DFT results

MeSH adsorbed on bare NiAl(110), adsorbed as the whole molecule, 1.08 per square nanometre
functional: r2SCAN+rVV10
min. d(S–Ni), adsorbate S to surface Ni: 2.24 angstrom
largest adsorption-induced change in S-H bond length: 0.009 angstrom
largest adsorption-induced change in S-C bond length: 0.006 angstrom
largest adsorption-induced change in C-H bond length: 0.002 angstrom